Calculated properties

Within r2SCAN, orthorhombic Cs4Mo3O10(OH)2 (Fdd2) is found to have a formation enthalpy of -2.1 eV atom⁻¹.